Calculated properties

r²SCAN run on Si [Fd-3m], interstitial Ni at the perfect screw dislocation, Burgers vector 1/2⟨110⟩, line along ⟨110⟩, core structure: glide set, reconstructed with a double period, one defect per 15.4 Å of line finished: distance from Ni to its nearest atom (in the bulk, charge 0) = 2.29 Å, Löwdin charge of Ni (in the bulk, charge 0) = 0.51 e, relaxation volume (in the bulk, charge 0) = 4.3 Å³